LAK + Landauer transport run on Mo at the Σ5 (310)[001] symmetric tilt boundary in body-centred cubic W, replacing W, 3.15 solute atoms per nm² (remark: the same calculation in r2SCAN missed its lab check on pure metals' clean boundaries; may not be converged) finished: specific resistance added to the clean boundary's = -0.050 fΩ m², specific resistance = 1.23 fΩ m², mean electron reflection probability = 48.5 %, Landauer conductance per area = 0.3943 ×10¹⁵ S/m²
r2SCAN + Landauer transport run on NiAl (CsCl structure) Σ3 (111)[1-10] STGB containing Ta substituted for Ni, solute coverage of 1.76 nm⁻² (remark: this method missed its lab check on pure metals' clean boundaries; may not be converged) finished: specific resistance added to the clean boundary's = 0.746 fΩ m², specific resistance = 1.45 fΩ m², mean electron reflection probability = 60.9 %, Landauer conductance per area = 0.4216 ×10¹⁵ S/m²
r2SCAN + Landauer transport run on substitutional Al on Si sites at the (101) twin boundary in C54 TiSi2, coverage of 1.24 solute atoms per nm², with c the longest axis and a the shortest (remark: this method missed its lab check on pure metals' clean boundaries; may not be converged) finished: specific resistance added to the clean boundary's = -0.004 fΩ m², specific resistance = 0.978 fΩ m², mean electron reflection probability = 38.6 %, Landauer conductance per area = 0.3949 ×10¹⁵ S/m²
LAK + Landauer transport run on Zn at the Σ13 (510)[001] symmetric tilt grain boundary in fcc Cu, substituting for Cu, 3.07 solute atoms per nm² (remark: the same calculation in r2SCAN missed its lab check on pure metals' clean boundaries; may not be converged) finished: specific resistance added to the clean boundary's = 0 fΩ m², specific resistance = 0.116 fΩ m², mean electron reflection probability = 11.5 %, Landauer conductance per area = 0.9968 ×10¹⁵ S/m²
LAK + Landauer transport run on S at the (10-13)[1-210] symmetric tilt grain boundary in hcp Ru, replacing Ru, 4.5 solute atoms per nm² (remark: the same calculation in r2SCAN missed its lab check on pure metals' clean boundaries; may not be converged) finished: specific resistance added to the clean boundary's = 0.271 fΩ m², specific resistance = 0.589 fΩ m², mean electron reflection probability = 51.0 %, Landauer conductance per area = 0.8653 ×10¹⁵ S/m²
PBEsol + Landauer transport run on W on the Al site at the Σ3 (112)[1-10] symmetric tilt GB in L1_2 Al3Sc, solute coverage of 1.22 nm⁻² (remark: the same calculation in r2SCAN missed its lab check on pure metals' clean boundaries; may not be converged) finished: specific resistance added to the clean boundary's = 0.030 fΩ m², specific resistance = 1.77 fΩ m², mean electron reflection probability = 49.9 %, Landauer conductance per area = 0.2825 ×10¹⁵ S/m²
PBEsol with spin–orbit coupling + Landauer transport run on Ag at the Σ3 (112)[1-10] symmetric tilt grain boundary in fcc Ir, substituting for Ir, 5.52 solute atoms per nm² (remark: the same calculation in r2SCAN missed its lab check on pure metals' clean boundaries; may not be converged) finished: specific resistance added to the clean boundary's = 0.211 fΩ m², specific resistance = 0.812 fΩ m², mean electron reflection probability = 60.7 %, Landauer conductance per area = 0.7474 ×10¹⁵ S/m²
PBEsol + Landauer transport run on Sn solute at the fcc Rh Σ3 (112)[1-10] STGB, replacing Rh, 5.65 solute atoms per nm² (remark: the same calculation in r2SCAN missed its lab check on pure metals' clean boundaries; may not be converged) finished: specific resistance added to the clean boundary's = 0.296 fΩ m², specific resistance = 0.681 fΩ m², mean electron reflection probability = 61.0 %, Landauer conductance per area = 0.8959 ×10¹⁵ S/m²
r2SCAN + Landauer transport run on Al replacing Si at a (101) twin boundary in NiSi (MnP-type), solute coverage of 1.98 nm⁻² (remark: this method missed its lab check on pure metals' clean boundaries; a lower structure may exist; may not be converged) finished: specific resistance added to the clean boundary's = 0.37 fΩ m², specific resistance = 2.05 fΩ m², mean electron reflection probability = 56.1 %, Landauer conductance per area = 0.2741 ×10¹⁵ S/m²